Calculated properties

Within LAK on r2SCAN geometries, an O atom (neighbours Ga at 1.85 Å (which has 4 O), Zn at 1.91 Å (3 O), Ga at 1.92 Å (3 O); 3.1 Å from the defect) at an O vacancy (charge +1; the missing O was bonded to 1 Ga and 2 Zn; nearest metals Ga at 1.8 Å, Zn at 2.6 Å, Zn at 2.8 Å, In at 3.0 Å and Ga at 3.7 Å) in amorphous InGaZnO4 of low density (4.75 g/cm³) (remark: not checked against measurements; a learned potential made the glass; this form is never the stable one in HSE06) is found to have an isotropic ¹⁷O hyperfine coupling of -101 MHz, a principal ¹⁷O hyperfine value (smallest in size) of -88.0 MHz, a principal ¹⁷O hyperfine value (middle in size) of -88.0 MHz and a principal ¹⁷O hyperfine value (largest in size) of -126 MHz.